Computed values

Within HSE12s, the (100) surface of Sc₃Pd₇ (space group C2/m, #12) (film thickness 21.1 Å) is found to have a calculated Eg of 0.00 eV.
Substitutional N on the O site in CaOF (space group C2/m, #12) (substituted fraction x = 1/8) was studied in rMS-RPBEl, where its calculated energy gap between occupied and unoccupied states equals 1.175 eV.